At the PBEsol level, the band of the O-H stretch of hydrogen-bonded OH bonded to Si (one mode per cell) at the reacting site before the step O-Ru(EtCp)* + N2H4 → O-Ru(NHNH2)* + EtCpH (earlier: Ru(EtCp)(dmpd) binds at O-H and loses dmpd as Hdmpd; dmpd = 2,4-dimethylpentadienyl) on α-cristobalite SiO2(101) surface with 4.9 single silanol groups per nm² (1.6 nm² cell) (remark: not checked against measurements; another conformer than in r2SCAN+rVV10) shows an IR intensity per cell from the dynamic dipole normal to the surface of 39 km/mol. According to r2SCAN+rVV10, the band of the antisymmetric Mo-F stretch of F bonded to Mo and Rh (the higher in wavenumber of 2 such; one mode per cell) at the reacting site after the step MoF6 → MoF5* + F* on adsorbate-free Rh(111) (1.0 nm² cell) (remark: not checked against measurements; the product may have lower forms) has an IR intensity per cell from the dynamic dipole normal to the surface of 0.0 km/mol. At the r2SCAN+rVV10 level, the band of the bend of H bonded to Ge and Si (mixed with the bend of SiH bonded to three Si; the lower in wavenumber of 2 such; one mode per cell) at the reacting site after the step GeH3* → GeH* + H2(g) (at two bonded surface atoms (Si-GeH3 and Si-H)) on otherwise H-covered Si(110) (1.3 nm² cell) (remark: not checked against measurements; the product may have lower forms) shows an IR intensity per cell from the dynamic dipole normal to the surface of 0.3 km/mol. According to rev-vdW-DF2, the band of the symmetric C-H stretch of CH2 bonded to C and three Mo (one mode per cell) at the reacting site before the step Et* → CH2=CH2* + H* (earlier: Et is adsorbed alone) on bare Mo(110) (1.1 nm² cell) (remark: not checked against measurements) has an IR intensity per cell from the dynamic dipole normal to the surface of 0.1 km/mol. At the PBEsol level, the band of the rock of CH3 bonded to Si (the highest in wavenumber of 3 such; 3 modes per cell) at the reacting site after the step N-H* + SiMe3(NMe2) → N-SiMe3* + HNMe2 on GaN(10-10) with 1 ML NH2 atop surface Ga and 1 ML H atop surface N (one per site) (1.0 nm² cell) (remark: not checked against measurements; another conformer than in r2SCAN+rVV10; the product may have lower forms) shows an IR intensity per cell from the dynamic dipole normal to the surface of 14 km/mol. At the r2SCAN+rVV10 level, the band of the antisymmetric Mo-F stretch of F bonded to Mo (mixed with the motion of the slab's own bonds; 2 modes per cell) at the reacting site after the step N-H* + MoF6 → N-MoF5* + HF on NH2/NH-terminated β-Si3N4(0001) (6.0 NH2 nm⁻², 6.0 NH nm⁻²) (1.5 nm² cell) (remark: not checked against measurements; other bonds also changed, which the equation doesn't show; the product may have lower forms; less sure, as it couples to atoms that were held) shows an IR intensity per cell from the dynamic dipole normal to the surface of 24 km/mol. At the PBEsol level, the band of the bend of OH bonded to Ga and In (one mode per cell) at the reacting site after the step O-H* + Si2Cl6 → O-Si(SiCl3)Cl2* + HCl (SiCl3 = trichlorosilyl) on amorphous InGaZnO4 slab bearing 6.9 OH per square nanometer of surface (1.2 nm² cell) (remark: not checked against measurements; one small patch, and a learned potential made the glass; the product may have lower forms) shows an IR intensity per cell from the dynamic dipole normal to the surface of 0.2 km/mol. According to rev-vdW-DF2, the band of the C-H stretch of CH3 bonded to C (the lower in wavenumber of 2 such; one mode per cell) at the reacting site after the step ZnEt2 → ZnEt* + Et* on Ru(0001) covered by a quarter monolayer of hcp-hollow O in a (2×2) structure (1.0 nm² cell) (remark: not checked against measurements; the product may have lower forms) has an IR intensity per cell from the dynamic dipole normal to the surface of 11 km/mol.